compound & case & theory & result \\
\hline
4H-carborundum & Sc atom occupying a Si lattice site neighboring a Be atom occupying a Si lattice site, 4H polytype, charge -2, spin 1/2, on the hexagonal site of Si and the quasi-cubic site of Si, about Cs symmetry, nucleus: C with 3 Si at 1.87 to 1.88 Å, 1 Be at 1.92 Å and 1 Sc at 2.79 Å, 3.2 Å from the atom with the most spin & PBEsol on HSE06 geometries & ¹³C isotropic hyperfine parameter a_iso 5.67 MHz; axial component b of the carbon-13 hyperfine tensor (A∥ = a + 2b) 4.01 MHz; spin-up minus spin-down electron count in the atom's Voronoi cell 0.040 electrons \\
cubic diamond (carbon) & Mg substitutional neighboring a Be substitutional, charge 0, spin 1, about C3v symmetry, nucleus: C with 4 C at 1.54 to 1.55 Å, 2.52 Å from the atom with the most spin, mean of 3 alike & HSE06 & ¹³C isotropic hyperfine parameter a_iso 2.94 MHz; axial component b of the carbon-13 hyperfine tensor (A∥ = a + 2b) -0.61 MHz; spin-up minus spin-down electron count in the atom's Voronoi cell 0.010 electrons; integrated s spin density inside the atomic PAW sphere 0.001 electrons; p contribution to the site's PAW-sphere spin magnetisation 0.008 electrons \\